DD-RSH-CAM run on AsIn6P5 (Pmm2, no. 25) finished: computed VBM–CBM gap = 1.10 eV
DFT (PBEsol) run on LaNi2BiC (lanthanum nickel bismuth carbide) (Cmcm, no. 63) finished: bulk elastic modulus = 98 GPa
r2SCAN meta-GGA run on BaCaCu2Ag2 intermetallic (P-3m1, no. 164) finished: ρ_calc = 5.984 g/cm3, avg. NN distance rNN = 2.859 Å, cell length a = 4.556 Å, cell length c = 8.032 Å, Cu-site bond length averaged over the 10 nearest neighbours = 3.108 Å
HSE06 hybrid DFT run on Al2Ga2PAs2Sb (P1) finished: ρ_calc = 4.344 g/cm3, avg. NN distance rNN = 2.445 Å, cell length a = 5.746 Å, cell length b = 5.747 Å, cell length c = 7.031 Å, avg. distance from Ga to its 4 NNs = 2.491 Å